Calculated properties

compound	space group	case	method	remark	result
Ti3S2Te4	P3m1	-	r2SCAN+rVV10	-	density of states within about 0.2 eV of the Fermi level 0.405 states/eV per atom
TaCo4Al5	P4/mmm	-	PBEsol	-	volume 12.2 Å³ per atom
Ni2InCuSn4	P-3m1	-	SevenNet-l3i5 (machine-learned potential)	-	formation energy -0.13 eV per atom
SnGe4Se3Te2	I4mm	+2% biaxial strain in the (110) plane, other dimensions held	r²SCAN	-	hole mass (harmonic mean over directions) 0.141 m_e; energy relative to the unstrained cell 6.697 meV/atom; mean in-plane stress, positive in tension 2.067 GPa
ScInB2N4	P4/mmm	-	LDA	-	calculated band gap 0.00 eV
ScHf2Fe9	R-3m	-4.5% uniaxial strain along [0001]	r²SCAN	-	calculated band gap 0.00 eV
Co3Cu7	C2/m	-	EAM (force field)	-	volume 11.6 Å³ per atom
YTiZrIr2	I-4m2	-	PBEsol	-	formation energy -0.72 eV per atom
chalcopyrite AgAlS2	-	+2% biaxial strain in (100), no Poisson relaxation	PET-OMat-S+D3(BJ) (machine-learned potential)	-	energy relative to the unstrained cell 7.382 meV/atom; mean in-plane stress, positive in tension 2.717 GPa
Fe2Ir4Ni3	C2/m	-	PBEsol	not the ground state	density of states within about 0.2 eV of the Fermi level 1.229 states/eV per atom; spin polarisation near the Fermi level 6.21 %; largest spin moment on one atom 2.185 μB
NaBiS2	R3m	R3m-type order, 55% pairs of dissimilar atoms	PBEsol	-	energy relative to the R3m order with 40% unlike pairs 25.22 meV/atom
Ba2IrNiZn6	R-3m	+1% uniaxial strain along [1-100]	PBEsol	-	calculated band gap 0.00 eV